{"formula": "BaGeSi", "sg": "#187", "xc": "rev-vdW-DF2", "remark": "doubtful", "avg. Fermi velocity vF [10⁵ m/s]": 5.205}
{"formula": "CuLi", "sg": "Pm-3m", "xc": "HSE06", "remark": "doubtful", "avg. Fermi velocity vF [10⁵ m/s]": 10.93}
{"formula": "SrCaAg2", "sg": "#123", "xc": "PBEsol", "remark": "doubtful: the k-mesh, or the interpolation on it, may be too coarse", "avg. Fermi velocity vF [10⁵ m/s]": 5.135}
{"formula": "MgZr3", "sg": "#139", "case": "+1.5% biaxial strain in (001), no Poisson relaxation", "xc": "LDA", "remark": "doubtful", "avg. Fermi velocity vF [10⁵ m/s]": 2.377}
{"formula": "MoCu2Al", "sg": "#10", "case": "constrained to the TiCu2Al lattice", "xc": "OFR2", "remark": "doubtful", "avg. Fermi velocity vF [10⁵ m/s]": 3.329}
{"formula": "Ti2InSi", "sg": "#123", "xc": "HSEsol", "remark": "doubtful", "avg. Fermi velocity vF [10⁵ m/s]": 4.867}
{"formula": "SrPtZn", "sg": "#187", "xc": "HSE06", "remark": "doubtful", "avg. Fermi velocity vF [10⁵ m/s]": 6.966}
{"formula": "hcp Pd", "sg": "#194", "xc": "PBEsol", "remark": "doubtful", "avg. Fermi velocity vF [10⁵ m/s]": 2.317}
{"formula": "RuIrGa2", "sg": "Fm-3m", "xc": "r2SCAN", "remark": "doubtful", "avg. Fermi velocity vF [10⁵ m/s]": 8.646}
{"formula": "Li3Te", "sg": "#221", "case": "constrained to the Ag3Te lattice", "xc": "optB86b-vdW", "remark": "doubtful", "avg. Fermi velocity vF [10⁵ m/s]": 7.102}
{"formula": "AgSbSn", "sg": "#107", "xc": "r²SCAN+SOC", "remark": "doubtful", "avg. Fermi velocity vF [10⁵ m/s]": 7.943}
{"formula": "α-VIr", "xc": "SG4", "avg. Fermi velocity vF [10⁵ m/s]": 2.733}
{"formula": "TiS", "sg": "#194", "case": "-2.4% (10-10) biaxial strain", "xc": "vdW-DF3-opt1", "avg. Fermi velocity vF [10⁵ m/s]": 2.887, "E_strain [meV atom⁻¹]": 14.68, "average of the two in-plane principal stresses (tension taken as positive) [GPa]": -7.064}
{"formula": "Hf2NiIr", "sg": "Fm-3m", "xc": "PBEsol", "remark": "doubtful", "avg. Fermi velocity vF [10⁵ m/s]": 4.541}
{"formula": "ScZrRuRh", "sg": "#216", "xc": "mBEEF", "remark": "doubtful", "avg. Fermi velocity vF [10⁵ m/s]": 3.933}
{"formula": "MoAu2Cu", "sg": "P4mm", "xc": "HSE06", "remark": "doubtful", "avg. Fermi velocity vF [10⁵ m/s]": 4.488}
{"formula": "Hg2Zn", "sg": "P-3m1", "xc": "WC", "remark": "doubtful", "avg. Fermi velocity vF [10⁵ m/s]": 11.96}
{"formula": "NiAs-type ScTe", "xc": "optB88-vdW", "remark": "doubtful", "avg. Fermi velocity vF [10⁵ m/s]": 2.685}
{"formula": "TaZr2", "sg": "#139", "xc": "vdW-DF2", "remark": "doubtful", "avg. Fermi velocity vF [10⁵ m/s]": 2.556}
{"formula": "AgCu2", "sg": "#139", "xc": "optPBE-vdW", "remark": "doubtful", "avg. Fermi velocity vF [10⁵ m/s]": 9.672}
{"formula": "trigonal BaSi2", "sg": "#164", "case": "under 4 GPa pressure", "xc": "LDA", "avg. Fermi velocity vF [10⁵ m/s]": 5.861}
{"formula": "WMoAl2", "sg": "#6", "case": "constrained to the WMoNi2 lattice", "xc": "r2SCAN", "remark": "doubtful", "avg. Fermi velocity vF [10⁵ m/s]": 5.520}
{"formula": "AgCu", "sg": "#221", "case": "constrained to the PdCu lattice", "xc": "PBEsol+SOC", "remark": "doubtful", "avg. Fermi velocity vF [10⁵ m/s]": 10.96}
{"formula": "WNbMoAl", "sg": "#99", "xc": "LAK", "remark": "doubtful", "avg. Fermi velocity vF [10⁵ m/s]": 3.182}